compound & space group & theory & remark & highest phonon wavenumber at q = 0 (without LO–TO splitting) [cm^-1] \\
\hline
Ti5MnRh4 & #123 & PET-OMat-S (machine-learned potential) & without LO-TO splitting & 327 \\
FeGa2 & Fddd & PET-OMat-S (machine-learned potential) & without LO-TO splitting & 282 \\
YAg2In2 & #139 & DFT (PBEsol) & without LO-TO splitting & 205 \\
Sc4IrCu3 & #123 & MACE-MPA-0 (machine-learned potential) & without LO-TO splitting & 230 \\
RaBi2O6 & #162 & PET-MAD-S 1.6 (machine-learned potential) & without LO-TO splitting & 554 \\
FeAl4 & #87 & HSE06 hybrid DFT & without LO-TO splitting & 410 \\
LaIr2SnSi & #107 & HSE06 hybrid DFT & without LO-TO splitting & 371 \\
Ag2HfCl6 & #148 & PET-MAD-S 1.6+D3(BJ) (machine-learned potential) & without LO-TO splitting & 331 \\
Cd2Mg4Se3S3 & #1 & PET-OMAD-S (machine-learned potential) & without LO-TO splitting & 337 \\
CrNi7 & #123 & MEAM (force field) & without LO-TO splitting & 303 \\
KGaSnS4 & I-4 & PBEsol+D3(BJ) & without LO-TO splitting & 364 \\
CrFe3S4 & #215 & MACE-MPA-0 (machine-learned potential) & without LO-TO splitting & 354 \\
MgZnHg4S2Se4 & Cm & PET-OMat-S (machine-learned potential) & without LO-TO splitting & 327 \\
Pt5Si & P-62m & PET-OMat-S (machine-learned potential) & without LO-TO splitting & 182 \\
BaSrP2F10 & #44 & PET-MAD-S 1.6+D3(BJ) (machine-learned potential) & without LO-TO splitting & 848 \\
CrMnF6 & #148 & SevenNet-0 (machine-learned potential) & without LO-TO splitting & 416 \\